[r²SCAN ΔSCF on r²SCAN+rVV10 geometries] clean Cu₂O(111) slab, surface Cu atom (bonded to O; 1.1 Å below the adsorbate-free surface's top heavy atom; one of 2 alike) beside reacted NF3 (split into NO (with O from the slab, with no bond to the surface) and 3 × F (on Cu)), θ = 0.81 nm⁻² (remark: its lab check passed, but had no case like this; another termination may be more stable; the surface is metastable, as it has a lower form; includes a rearrangement of the slab; other products may be lower; less sure for a transition metal in a compound): initial-state part of the Cu 2p3/2 shift (relative to the substrate's own line) = -0.15 eV